Simulation summary

formula; theory; remark; result
ErSb on 3C-SiC(110); r²SCAN with HSE06 band edges; "this method failed its lab check; 4f levels left out"; "electron barrier 0.61 eV; hole barrier 1.62 eV"
SrMg₂Sb₂(0001) [P-3m1] on a RbErS₂(0001) [R-3m] substrate; r²SCAN+rVV10; -; "work of separation 0.18 J/m²; shortest distance across 3.66 Å; interface dipole 0.85 eV"
largely disordered Mg₃V/a-HfO₂ interface, interfacial oxygen 2 nm⁻²; r²SCAN with HSE06 band edges; "a learned potential made the glass; doubtful"; hole barrier 4.564 eV
NdAlO₃(0001) [R-3c] on a SrSb₂O₆(11-20) [P-31m] substrate; r²SCAN+rVV10; -; "work of separation 2.15 J/m²; shortest distance across 1.85 Å; interface dipole -0.35 eV"
MoTe₂(001) [P2₁/m] on an In₂Si₂O₇(010) [C2/m] substrate; r²SCAN+rVV10; this method failed a lab check: work of separation; work of separation 0.76 J/m²
3C-SiC(110) covered by Cr; DFT (r2SCAN); -; interface energy 2.88 J/m²
a-Y₀.₈Ta₀.₂O₁.₇/Si₃Ge stack; dielectric-dependent PBE0; "a learned potential made the glass; this method failed its lab check"; computed insulator gap 5.838 eV
MgCu₂(110) [Fd-3m] on a KDyS₂(10-14) [R-3m] substrate; r²SCAN+rVV10 with HSE06 band edges; "this method failed a lab check: a barrier's change between two metals on one substrate; 4f levels left out"; "electron barrier 0.61 eV; hole barrier 2.55 eV"